Computed values

crystal, symmetry, functional, remark, alloy formation enthalpy from the Cmmm parent compounds VSnO₄ and TiSnO₄ [meV per atom]
TiVSn₂O₈, Immm, PBEsol+U, doubtful: it includes the strain energy of another functional's geometry, 5.710